DFT results

HSE06 hybrid DFT predicts that migration of the Ca interstitial in diamond-cubic Ge (path: the lowest for long-range travel, charge +2) (remark: the same calculation in r2SCAN missed its lab check) has a minimum eigenvalue of ΔPij = Pij(saddle) − ⟨Pij(ground state)⟩, averaged over orientations, P being the elastic dipole tensor (positive for expansion) of -6.7 eV, a middle eigenvalue of ΔP = P_saddle − ⟨P_ground state⟩, with ⟨ ⟩ the average over orientations (positive for lattice expansion) of 7.4 eV and a largest principal value of the saddle-point elastic dipole tensor relative to the orientationally averaged ground-state dipole tensor (positive for lattice expansion) of 7.4 eV.
r2SCAN+rVV10 gives the band of the skeletal bend at C bonded to three C and Hf (mixed with the C-C stretch of CH3 bonded to C; 4 modes per cell) at the reacting site after the step O-H* + Hf(MeCp)2Me(OMe) → O-Hf(MeCp)2(OMe)* + CH4 on α-cristobalite SiO2(101) surface with 4.9 single silanol groups per nm² (1.6 nm² cell) (remark: not checked against measurements; the product may have lower forms) an infrared intensity per cell for polarization perpendicular to the surface of 1.3 km/mol.